DFT results

electron-induced ion-pair dissociation of gaseous CoCl2(NH2) into NH2⁺ and CoCl2⁻ by PBE0-D3(BJ)//ωB97X-D3(BJ) (remark: not checked against measurements) => thermochemical threshold at 0 K 10.16 eV
gas-phase dissociative ionization e⁻ + TeHMe → TeH⁺ + CH3 + 2 e⁻ by ωB97M-V//ωB97X-D3(BJ) (remark: not checked against measurements) => thermochemical threshold at 0 K 11.25 eV
gas-phase dissociative electron attachment e⁻ + Al(allyl)Me2 → AlMe2⁻ + allyl by PBE0-D3(BJ)//ωB97X-D3(BJ) (remark: not checked against measurements) => thermochemical threshold at 0 K 2.02 eV
the gas-phase dissociative electron attachment e⁻ + POBr3 → PBr3 + O⁻ by r²SCAN-D4//ωB97X-D3(BJ) (remark: not checked against measurements) => thermochemical threshold at 0 K 3.70 eV
ion-pair production in the gas phase (e + GaF2(OH) → GaF2⁺ + OH⁻ + e) by CCSD(T)//ωB97X-D3(BJ) (remark: not checked against measurements) => thermochemical threshold at 0 K 11.81 eV
the gas-phase dissociative ionization e⁻ + AsCl2(NCO) → AsCl2 + NCO⁺ + 2 e⁻ by PBE0-D3(BJ)//ωB97X-D3(BJ) (remark: not checked against measurements) => thermochemical threshold at 0 K 14.94 eV
Pb⁺ + S⁻ ion-pair channel in gas-phase electron–PbS collisions by CCSD(T)//ωB97X-D3(BJ) (remark: not checked against measurements) => thermochemical threshold at 0 K 8.77 eV
ion-pair production in the gas phase (e + TaO(NH2)2 → TaO(NH2)⁺ + NH2⁻ + e) by PBE0-D3(BJ)//ωB97X-D3(BJ) (remark: not checked against measurements) => thermochemical threshold at 0 K 11.19 eV
the gas-phase ion-pair formation e⁻ + ZrFCl → ZrCl⁺ + F⁻ + e⁻ by B2GP-PLYP-D3(BJ)//ωB97X-D3(BJ) (remark: not checked against measurements) => thermochemical threshold at 0 K 10.00 eV
the gas-phase dissociative ionization e⁻ + AlH3(py) → AlH2(py)⁺ + H + 2 e⁻, py: pyridine by PBE0-D3(BJ)//ωB97X-D3(BJ) (remark: not checked against measurements) => thermochemical threshold at 0 K 8.52 eV
gas-phase dissociative electron attachment e⁻ + TeMe2 → TeMe⁻ + CH3 by PBE0-D3(BJ)//ωB97X-D3(BJ) (remark: not checked against measurements) => thermochemical threshold at 0 K 0.59 eV
the gas-phase ion-pair formation e⁻ + SiF2Br → SiF2⁺ + Br⁻ + e⁻ by r²SCAN-D4//ωB97X-D3(BJ) (remark: not checked against measurements) => thermochemical threshold at 0 K 9.43 eV